Calculated properties

| Compound | Symmetry | Case | Theory | Remark | Result |
|---|---|---|---|---|---|
| hexagonal germanium(IV) oxide | - | substitutional Mn impurity at the Ge site | r2SCAN | - | Q_Bader(Mn), q = +2 2.10 e; Q_Bader(Mn), q = +1 2.06 e; Q_Bader(Mn), q = 0 1.97 e; Q_Bader(Mn), q = -1 1.81 e |
| luzonite Ga3AlAs4 | P-43m | Mn on Al's site, an ordered alloy | r2SCAN | - | Q_Bader(Mn), q = 0 0.94 e; Q_Bader(Mn), q = -1 0.94 e |
| tetragonal PbTiO3 | P4mm | Mn on Pb's site | r2SCAN | this charge state isn't settled | Q_Bader(Mn), q = 0 1.49 e |
| BiSbTe3 | P2/m | Mn on Sb's site, an ordered alloy | r2SCAN+rVV10 | - | Q_Bader(Mn), q = -1 0.99 e |